Calculated properties

compound; symmetry; case; functional; EA [eV]
tetragonal Ba2TeH2; I4/mmm, No. 139; (100)-oriented surface, 13.0-Å-thick slab; DFT-PBEsol; 1.81